First-principles data

[r²SCAN] copper (Cu) [Fm-3m], Si_Cu–S_Cu defect pair, 108-site supercell, 4.46 Å apart, on lattice sites 4.37 Å apart, sharing 2 host neighbours: change in the relaxation volume on pairing = -0.1 Å³, largest displacement of a host atom = 0.05 Å, Bader charge of Si = 0.12 e, shortest Si-Cu distance = 2.50 Å, displacement of Si off the lattice site = 0.02 Å, Bader charge of S = -0.75 e